First-principles data

DFT (PBEsol) run on copper tin chloride Cu2SnCl6, neutral tin vacancy in a sheet, 36-atom cell finished: electron work function = 6.17 eV
GAM run on tantalum selenide Ta2Se3 (#11), (110) face, 11.9 Å film finished: electron work function = 3.41 eV
DFT (r2SCAN) run on ordered WSe0.5Te1.5, neutral tellurium-on-selenium antisite defect in a sheet, 36-atom cell (remark: doubtful) finished: electron work function = 4.46 eV
DFT (r2SCAN) run on dysprosium titanium germanide DyTiGe, (001) thin film, about 8 Å thick, with Er for the outermost Dy (remark: doubtful) finished: electron work function = 2.71 eV